Computed values

1. non-crystalline InGaZnO4 formed by cooling at 3 kelvin per picosecond, H atom (of a hydroxyl; nearest O at 0.987 and 1.79 Å; its O has Ga at 1.97 Å (which has 5 O), In at 2.14 Å (5 O)) at an O vacancy holding two H (charge +2; as one H on metal and a hydroxyl; the missing O was bonded to 3 In and 1 Zn; nearest metals In at 2.1 Å, In at 2.1 Å, In at 2.6 Å, Zn at 2.7 Å and Ga at 3.2 Å): r2SCAN meta-GGA (remark: such values missed their lab check, which had only other elements; a learned potential made the glass) ²H NMR quadrupolar coupling parameter C_Q 0.227 MHz, EFG asymmetry parameter η 0.06
2. amorphous phase of In-Ga-Zn-O with 3:1:1 cation stoichiometry, H atom (of a hydroxyl; nearest O at 0.970 and 2.98 Å; its O has In at 2.20 Å (which has 6 O), In at 2.24 Å (6 O)) at interstitial H (charge -1; as a hydroxyl; nearest metals In at 2.6 Å, In at 2.6 Å, In at 3.2 Å, Ga at 3.3 Å and Zn at 3.7 Å): r2SCAN meta-GGA (remark: such values missed their lab check, which had only other elements; a learned potential made the glass; metals trap two of the electrons, and in HSE06 such forms are almost never as stable as charge +1) ²H NMR quadrupolar coupling parameter C_Q 0.295 MHz, EFG asymmetry parameter η 0.07
3. amorphous ternary oxide containing indium and zinc in a mole ratio of 1 to 3, H atom (of a hydroxyl; nearest O at 0.985 and 1.67 Å; its O has Zn at 1.97 Å (which has 4 O), Zn at 2.17 Å (5 O), Zn at 2.37 Å (5 O)) at interstitial H (charge -1; as a hydroxyl; nearest metals Zn at 2.3 Å, Zn at 2.4 Å, Zn at 2.5 Å, Zn at 2.7 Å and Zn at 2.9 Å): r2SCAN meta-GGA (remark: such values missed their lab check, which had only other elements; a learned potential made the glass; it may ionize in a larger cell; metals trap two of the electrons, and in HSE06 such forms are almost never as stable as charge +1; includes a lasting rearrangement of the glass) ²H NMR quadrupolar coupling parameter C_Q 0.230 MHz, EFG asymmetry parameter η 0.03
4. amorphous phase of In-Ga-Zn-O with 2:1:1 cation stoichiometry, H atom (neighbours Ga at 1.54 Å (which has 3 O), In at 2.32 Å (6 O); nearest O at 2.41 and 2.46 Å) at interstitial H (charge -1; as H on metal; nearest metals Ga at 1.5 Å, In at 2.3 Å, In at 2.9 Å, In at 3.1 Å and In at 3.3 Å): HSE06 on r2SCAN geometries (remark: such values missed their lab check, which had only other elements; a learned potential made the glass; usually not the lowest form at this charge; includes a lasting rearrangement of the glass) ²H NMR quadrupolar coupling parameter C_Q 0.083 MHz, EFG asymmetry parameter η 0.18
5. amorphous phase of In-Ga-Zn-O with 2:2:1 cation stoichiometry, H atom (neighbours Ga at 1.82 Å (which has 4 O), In at 1.86 Å (5 O); nearest O at 2.20 and 2.41 Å) at interstitial H (charge -1; as H on metal; nearest metals Ga at 1.8 Å, In at 1.9 Å, Ga at 2.8 Å, In at 3.1 Å and In at 3.3 Å): r2SCAN meta-GGA (remark: such values missed their lab check, which had only other elements; a learned potential made the glass; usually not the lowest form at this charge) ²H NMR quadrupolar coupling parameter C_Q 0.042 MHz, EFG asymmetry parameter η 0.52